Computed values

Compound, Space group, System, Theory, Remark, Result
(11-20)-oriented C3 Ca3 Se1 surface, "P-6m2, no. 187", 4.0 Å slab, DFT-PBEsol, -, theoretical Eg 1.0 eV
ZnTiO3, P-1, "(010) surface, 9.7 Å film", optB86b-vdW, -, E_vac − E_VBM 7.3 eV
Pd9 Ti1 Y2, "P4/mmm, no. 123", "neutral Y_i, 24-atom supercell, elemental reference states", hybrid DFT (HSE06), doubtful: it includes the strain energy of another functional's geometry, energy of formation 5.6 eV
thortveitite-type Y2Si2O7, -, "Ru_Si, dopant: Ru, 16.7%", hybrid DFT (HSE06), -, lattice constant a 6.821 Å; lattice parameter b 9.058 Å; unit-cell parameter c 4.826 Å; mean distance between the dopant and its 4 nearest neighbours 1.867 Å; relative change in mean atomic volume 2.060 %
Ta2Si, I4/mcm, -, optB88-vdW, -, density of states within about 0.4 eV of the Fermi energy 0.599 states/eV per atom
Se2 Sn1 Te2 Ti1, "P2/m, no. 10", "two-dimensional structure, 1L nanosheet", PBEsol+DMFT, -, largest paramagnetic-state d-shell local moment at long times 0.075 μB; max. d-shell μ_inst 1.465 μB; effective mass enhancement 1.058
Ga1 Ir2 Mn3 Pt10, "Pmm2, no. 25", far configuration, DFT (r2SCAN), -, closest separation of the Ir atom pair 6.159 Å
CsCl-type IrAl, -, "Au_Al, 1 out of 16", hybrid DFT (HSE06), -, density of states within about 0.4 eV of the Fermi energy 0.101 states/eV per atom
Fe3Ga2, R-3m, "(10-11) surface, 13.5 Å film", HSE12, -, magnetic moment 1.6 Bohr magnetons per atom
In1 K1 Te2, "I4/mcm, no. 140", "neutral Te_In, 32-atom supercell, elemental reference states", DFT (r2SCAN), -, energy of formation 2.7 eV
(100)-oriented In1 S1 Y3 surface, "Cmcm, no. 63", 3.9 Å slab, PET-OMat-S (machine-learned potential), doubtful, surface energy σ 1.0 J/m²
N1 S3 Se3 Y8, "R-3m, no. 166", "neutral Va_Y (5-fold site), 30 atoms per supercell", DFT (r2SCAN), -, average outward movement of the atoms coordinating the defect site 0.032 Å; maximum host-atom displacement 0.320 Å
Y2C electride, R-3m, "(11-20) surface, 10.7 Å film", DFT-PBEsol, -, surface energy σ 1.4 J/m²
Ru9 Sb8 Zn7, "Fm-3m, no. 225", "Sn_Sb (4-fold site), 1 out of 8", hybrid DFT (HSE06), -, ΔE_sub 0.7 eV
Al5 As4 In2 P3, "P1, no. 1", "neutral Va_In (next to 1 As and 3 P), 42 atoms per supercell", hybrid DFT (HSE06), "doubtful: a hybrid seldom loses a moment, so this one has probably kept a false state from its start", theoretical maximum gap around the Fermi energy 0.812 eV; theoretical energy separation between the highest filled and lowest empty states 0.000 eV; net magnetic moment of the simulation cell (spin only) 0.000 μB; max. atomic spin moment ms 0.383 μB
(010)-oriented H4 Mg1 Sr1 surface, "Cmc21, no. 36", 6.6 Å slab, hybrid DFT (HSE06), -, E_vac − E_CBM 1.9 eV